At the phonons at Γ and the response to a field (r2SCAN+rVV10) level, Cu3VSe4 (P-43m) (temperature: 600, carriers: electrons, doping: 19) shows a static permittivity, as AMSET was given it of 8.4 and a polar phonon's effective energy of 24 meV.
At the r2SCAN level, FeBe3 (1 1 1) (Pm-3m, no. 221) shows a work function of 5.12 eV.
According to r2SCAN+rVV10, Li2ZrTeO6 (R3) has a formation energy of -2.35 eV/atom.
At the r2SCAN+rVV10 level, Sb8Te3 (R-3m) shows a density of 6.48 g/cm³, an energy above competing phases of 4 meV/atom, a cohesive energy of 2.77 eV/atom and a states at Fermi level of 0.06 per eV per atom.
According to r2SCAN, TaGe (P2_13, no. 198) has a magnetic moment of 0.00 μB/atom.
At the G0W0 with spin-orbit coupling level, chalcopyrite CaGeN2 shows a calculated band gap of 4.26 eV.
According to r2SCAN's bands fitted to HSE06's (with spin-orbit coupling), nadorite (PbSbO2Cl) has a band gap of the bands used, in HSE06 with spin-orbit coupling of 2.65 eV.
According to HSE06, Dion–Jacobson potassium calcium niobate (P2_1/m, no. 11) has a formation energy of -2.90 eV/atom.
At the anisotropic Eliashberg theory in r2SCAN level, MoZn7 (Fm-3m, no. 225) shows a superconducting temperature by anisotropic Eliashberg theory in r2SCAN of 0.0 K.
According to r2SCAN, NaAg2In5 (Immm, no. 71) has a formation energy of -0.09 eV/atom.
At the Boltzmann equation in r2SCAN+U level, double perovskite strontium nickel molybdate (I4/m, no. 87) shows a share of the lattice thermal conductivity that is tunnelling between modes at 300 K by the Boltzmann equation in r2SCAN+U of 15.72 % and a mean width of the phonons, as a share of their frequency, at 300 K by the Boltzmann equation in r2SCAN+U of 3.50 %.
According to r2SCAN, MgHg2ZnSe4 (I-4, no. 82) has a density of 6.24 g/cm³, an energy above competing phases of 16 meV/atom and a cohesive energy of 2.47 eV/atom.